First-principles data

crystal  symmetry  case  method  remark  result  measured
IrV3O8  C2/m  -  MS2  -  density of states within about 0.4 eV of the Fermi level 0.346 states/eV per atom; spin polarisation near the Fermi level 75.08 %; largest spin moment on one atom 0.951 μB  -
YSc2N3  C2/m  -  LDA  -  energy of formation -2.45 eV/atom  -
Nb3HfC2N2  P-6m2  -  r²SCAN  -  density of states within about 0.2 eV of the Fermi level 0.315 states/eV per atom; shear modulus (Hill average) 149.5 GPa; Young's modulus (Hill average) 384.8 GPa; elastic constant C11 566.6 GPa; elastic constant C12 185.3 GPa; elastic constant C13 143.4 GPa  -
Ti6CN5  P2/m  shear strain of +2.25% between the [010] and [100] directions  GGA-PBEsol  -  density of states within about 0.4 eV of the Fermi level 0.376 states/eV per atom; energy relative to the unstrained cell 3.093 meV/atom; shear stress 4.647 GPa  -
cubic HfO2  -  -  r²SCAN  -  energy relative to the Pca21 structure 60.58 meV/atom  -
MgHg4S4Se  R3m  -  PET-OMat-S (machine-learned potential)  -  bulk modulus 48 GPa  -
SnBiSbS4  -  sheet  GGA-PBEsol  -  calculated smallest direct gap 0.828 eV  -
SiGe  R-3m  +1% uniaxial strain along [11-20]  Tersoff (force field)  -  lowest optical phonon at the zone centre (negative if imaginary) 141.1 cm⁻¹  -
Pb2CoMnLa2  P-4m2  -  r²SCAN  -  density of states at the Fermi level 0.681 states/eV per atom; spin polarisation near the Fermi level -55.16 %; largest spin moment on one atom 4.114 μB  -
B2 RuTi  -  -  PET-OMat-S (machine-learned potential)  -  longitudinal speed of sound in a polycrystal 6.440 km/s; transverse speed of sound in a polycrystal 3.580 km/s; elastic Debye temperature 485.4 K  -
Os2LuSi2  I4/mmm  under biaxial strain of -3% in the (100) plane  r²SCAN  -  density of states within about 0.2 eV of the Fermi level 0.466 states/eV per atom; energy relative to the unstrained cell 32.48 meV/atom; mean in-plane stress, positive in tension -10.98 GPa  -
CdRbSb  P4/nmm  +2.4% (001) biaxial strain, out-of-plane dimension fixed  r²SCAN  -  lowest optical phonon at the zone centre (negative if imaginary) 42.14 cm⁻¹  -
TaVCN  P3m1  +4.5% biaxial strain in the (10-10) plane  GGA-PBEsol  -  lattice constant c 5.734 Å; density 10.16 g/cm³; mean distance to the nearest neighbour 2.138 Å; shortest distance from N to its first shell of neighbours 2.122 Å; longest distance from N to its first shell of neighbours 2.264 Å; strain normal to the (10-10) plane -2.550 %  -
ZnNi2P2O8  Fddd  -  PBE+U  -  net moment 0.00 μB/atom  -
Ti2LaNaO6  I-42m  -  MACE-MPA-0 (machine-learned potential)  -  lowest optical phonon at the zone centre (negative if imaginary) -95.23 cm⁻¹  -
tetragonal BiOBr  P4/nmm  +2.4% biaxial strain in the (001) plane  GW (G0W0 from LDA)  -  calculated smallest direct gap 3.305 eV  unstrained BiOBr (P4/nmm): smallest direct gap 3.0 eV (293 K, optical absorption)
TiNa4P2O9  Cmme  shear strain of +2.25% between the [010] and [100] directions  GGA-PBEsol  -  calculated band gap 2.92 eV  -
Pb4SSeTe2  C2  -  LDA  -  volume 29.2 Å³/atom  -
PdPtSe3S  P2_1  -3% uniaxial deformation along [010]  rev-vdW-DF2  -  longest distance from Pd to its first shell of neighbours 2.447 Å; mean transverse strain 1.460 %  -
Al2AsSb  P-4m2  -  GGA-PBE  -  volume 26.9 Å³/atom  -
In4TeSeS2  P3m1  -  HSE  -  calculated band gap 0.79 eV  -
TiS2  P-3m1  under biaxial strain of +3% in the (0001) plane  GFN1-xTB (tight binding)  doubtful: it relaxed to a cell whose proportions differ from the given one's by over 8%; without LO-TO splitting  top optical phonon 301 cm-1  -
Zr2CaBaO6  Amm2  -  r2SCAN+rVV10  -  calculated band gap 3.94 eV  -
CoCdPt2O4  P2/m  -  MACE-MPA-0 (machine-learned potential)  -  lowest optical phonon at the zone centre (negative if imaginary) 54.59 cm⁻¹  -